First-principles data

crystal  theory  remark  magnetic moment [μB/atom]
ilmenite-type NaMnCl3  r2SCAN+U  the magnetic order is undecided  0.00